First-principles data

With HSE06+D3(BJ), we obtain for γ-InSe a computed energy band gap of 1.16 eV. Measurements on it find a band gap of 1.32 eV (rhombohedral, indirect). With HSE, we obtain for Ta2W (I4/mmm, tetragonal) a density of states N(E) averaged over approximately EF ± 0.2 eV of 0.753 states/eV per atom and an average electron speed at the Fermi level of 6.214 10⁵ m/s. Calculations on LaY2NC2 (P-3m1) (-1% biaxial strain in the (0001) plane) with GGA-PBEsol (remark: without LO-TO splitting) yield a highest Γ-point phonon frequency of 467 1/cm. With PBEsol+D3(BJ), we obtain for CaC2N2Se2 (C2/c) a computed direct band gap of 3.028 eV. With DD-r²SCANH, we obtain for Ga2O3 (Pbcn, orthorhombic) ((100) in-plane biaxial strain of +1%) a computed energy band gap of 5.28 eV. In experiments on unstrained Ga2O3 (C2/m), the band gap is 4.8 eV (approximate). With HSE, we obtain for LaTi2GaC (P4/mmm, tetragonal) (remark: doubtful) an average volume per atom of 19.3 Å^3/atom. Calculations on ZrTiAg (I4mm, tetragonal) with EAM (force field) yield an average volume per atom of 19.6 Å^3/atom. With HSE, we obtain for FrK3I4 (Cmmm, orthorhombic) a computed energy band gap of 4.67 eV. With GGA-PBEsol, we obtain for Pb2GeSSe2 (I4mm, tetragonal) a computed energy band gap of 0.39 eV. Calculations on Zn2SnSiN4 (I-4) with LDA yield a computed energy band gap of 1.93 eV. Calculations on Ge3C (R3m, rhombohedral) (-2.25% strain along [11-20], no Poisson relaxation) with optB88-vdW yield a density of states N(E) averaged over approximately EF ± 0.2 eV of 0.147 states/eV per atom. With r²SCAN, we obtain for Lu2O2Te (P-3m1, trigonal) ((10-10) in-plane biaxial strain of +0.5%) an average volume per atom of 17.9 Å^3/atom. With r²SCAN, we obtain for HgGaAlTe2SSe (P1, triclinic) (remark: doubtful) a static dielectric constant ε0 of 13.2. Calculations on AuAgCl6 (P312, trigonal) with r²SCAN yield a density of 4.529 g/cm³, an average distance from each atom to its closest neighbor of 2.409 Å, a length of lattice vector a of 6.125 Å and a c lattice constant of 5.840 Å. Calculations on Ag3TiF7 (R3m) (-1% uniaxial strain along [11-20]) with HSE12s yield a computed direct band gap of 3.900 eV. With HISS, we obtain for Ca2Al2Se5 (P-3m1) a computed direct band gap of 2.180 eV. Calculations on Ga2AlNP2 (Imm2, orthorhombic) ((001) in-plane biaxial strain of -1%) with HSE yield a computed direct band gap of 1.093 eV. With optPBE-vdW, we obtain for Nb5Ag (Cmmm) an average volume per atom of 18.1 Å^3/atom. With OFR2, we obtain for MnAu2 (I4/mmm, tetragonal) a net magnetic moment μ of 1.34 μB per atom. When it is measured, the saturation moment per atom is 1.16 μB (in a saturating field, field-induced ferromagnetic state, above 20 kOe). Calculations on Cd2STe (R-3m) with HSE yield a computed energy band gap of 0.00 eV. With r²SCAN, we obtain for LaAuGa2Al4 (P4/mmm, tetragonal) a resistivity ρ at 300 K of 29.8 uOhm cm. With vdW-DF-cx, we obtain for Ti2Mo2Se5Te3 (P3m1) a density of states N(E) averaged over approximately EF ± 0.4 eV of 0.400 states/eV per atom. With HISS, we obtain for Mg3Zr2 (R-3m) (remark: without LO-TO splitting) a highest Γ-point phonon frequency of 247 1/cm. With r²SCAN-L, we obtain for TiAgCu4 (F-43m, cubic) a ΔEf of -0.02 eV per atom.